orthorhombic Ag2SiO3 (011)/cubic C (110); r²SCAN+rVV10 with HSE06 band edges; barrier height for holes going from Ag2SiO3 to C -0.0638 eV; barrier height for electrons going from C to Ag2SiO3 -3.35 eV
olivine-type Ca2GeO4 (010)/cubic Si (110); r²SCAN+rVV10 with HSE06 band edges; barrier height for holes going from Ca2GeO4 to Si -3.25 eV; barrier height for electrons going from Si to Ca2GeO4 1.09 eV
P-4m2 AlGaAs2(001) [zincblende (100)] on Fm-3m LiH(100); r²SCAN+rVV10 with HSE06 band edges; barrier height for holes going from AlGaAs2 to LiH 1.48 eV; barrier height for electrons going from LiH to AlGaAs2 -0.731 eV
hexagonal BeO (10-10)/orthorhombic RuAs2 (010); r²SCAN+rVV10 with HSE06 band edges; barrier height for holes going from BeO to RuAs2 -2.72 eV; barrier height for electrons going from RuAs2 to BeO 5.88 eV
tetragonal Ba3SiO5 (001)/monoclinic BiVO4 (010); r²SCAN+rVV10 with HSE06 band edges; barrier height for holes going from Ba3SiO5 to BiVO4 1.12 eV; barrier height for electrons going from BiVO4 to Ba3SiO5 2.92 eV
L-Mg2NF (001)/hexagonal MoTe2 (0001); r²SCAN+rVV10 with HSE06 band edges; barrier height for holes going from Mg2NF to MoTe2 -0.267 eV; barrier height for electrons going from MoTe2 to Mg2NF 2.20 eV
orthorhombic Ca2Sn (100)/monoclinic ZnSiO3 (100); r²SCAN+rVV10 with HSE06 band edges; barrier height for holes going from Ca2Sn to ZnSiO3 4.93 eV; barrier height for electrons going from ZnSiO3 to Ca2Sn -0.239 eV
tetragonal GeO2 (100)/orthorhombic BiF3 (100); r²SCAN+rVV10 with HSE06 band edges; barrier height for holes going from GeO2 to BiF3 0.517 eV